With DFT-r2SCAN, we obtain for Sb2AsTe [C2/m] a longitudinal speed of sound in a polycrystal of 3.497 km/s, a transverse speed of sound in a polycrystal of 1.476 km/s and an elastic Debye temperature of 163.8 K.
With PET-OMAD-S (machine-learned potential), we obtain for Ba2ZnWO6 [Fm-3m] a longitudinal speed of sound in a polycrystal of 5.240 km/s, a transverse speed of sound in a polycrystal of 2.743 km/s and an elastic Debye temperature of 385.8 K.
Calculations on V4N [Pm-3m] (in the unit cell of Mn4N) with SevenNet-0 (machine-learned potential) yield a longitudinal speed of sound in a polycrystal of 9.537 km/s, a transverse speed of sound in a polycrystal of 3.224 km/s and an elastic Debye temperature of 498.7 K.
With DFT-PBEsol, we obtain for SrScS2 [Imma] (C2/m atomic arrangement) a longitudinal speed of sound in a polycrystal of 6.029 km/s, a transverse speed of sound in a polycrystal of 3.537 km/s and an elastic Debye temperature of 421.4 K.
Calculations on Cs2LiInCl6 [Fm-3m] with PET-OMAD-S (machine-learned potential) yield a longitudinal speed of sound in a polycrystal of 3.275 km/s, a transverse speed of sound in a polycrystal of 1.836 km/s and an elastic Debye temperature of 203.5 K.
Experiment gives Co (Fm-3m) a Debye temperature of 410 K (cubic). Experiment gives Co (P63/mmc) a transverse speed of sound of 3.1 km/s (293 K). Experiment gives Co (hcp, P63/mmc) a longitudinal speed of sound of 5730 m/s, or 5.73 km/s (293 K). Calculations on Co [Fm-3m] with PET-OMat-S (machine-learned potential) yield a longitudinal speed of sound in a polycrystal of 5.757 km/s, a transverse speed of sound in a polycrystal of 3.287 km/s and an elastic Debye temperature of 491.0 K.
With SevenNet-0 (machine-learned potential), we obtain for Hg4Se3S [P-43m] a longitudinal speed of sound in a polycrystal of 2.689 km/s, a transverse speed of sound in a polycrystal of 1.037 km/s and an elastic Debye temperature of 112.8 K.
With PET-OMat-S (machine-learned potential), we obtain for Sr2NiReO6 [Fm-3m] a longitudinal speed of sound in a polycrystal of 5.636 km/s, a transverse speed of sound in a polycrystal of 2.942 km/s and an elastic Debye temperature of 420.9 K.
With MACE-MPA-0 (machine-learned potential), we obtain for CrFe3Se4 [P-43m] a longitudinal speed of sound in a polycrystal of 2.957 km/s, a transverse speed of sound in a polycrystal of 1.473 km/s and an elastic Debye temperature of 183.3 K.
Calculations on Sn2GeSi5 [P1] with PET-MAD-S 1.6 (machine-learned potential) yield a longitudinal speed of sound in a polycrystal of 5.566 km/s, a transverse speed of sound in a polycrystal of 3.146 km/s and an elastic Debye temperature of 361.5 K.
With DFT-r2SCAN, we obtain for NaCl-type USb (remark: doubtful) a longitudinal speed of sound in a polycrystal of 3.216 km/s, a transverse speed of sound in a polycrystal of 1.787 km/s and an elastic Debye temperature of 186.4 K.
Calculations on Li2BeSi [F-43m] with PET-OMAD-S (machine-learned potential) yield a longitudinal speed of sound in a polycrystal of 8.568 km/s, a transverse speed of sound in a polycrystal of 5.335 km/s and an elastic Debye temperature of 773.0 K.